Computed values

With PBEsol on r²SCAN+rVV10 geometries, we obtain for a free-standing (001) film of 2 cation layers cut from tetragonal (P42/nmc) HfO2 (indexed on a 3.6 × 3.6 × 5.2 Å cell, with 2 × (O replaced by 2 F) on each face per 25 Å² cell) (remark: not checked against measurements) an energy of the crystal that it was cut from relative to the bulk monoclinic (P21/c) phase of 134.8 meV per cation.
With one-shot HSE06 on r²SCAN+rVV10 orbitals and geometries, we obtain for a Pca2_1 ZrO2 (101) slab in vacuum (8 cation layers) (polar c axis, 1 O replaced by 2 F apiece on each surface per 37 Å² cell, faces labeled by the as-cut polarization) (remark: not checked against measurements) an energy of the crystal that it was cut from relative to the bulk monoclinic (P21/c) phase of 62.4 meV per cation.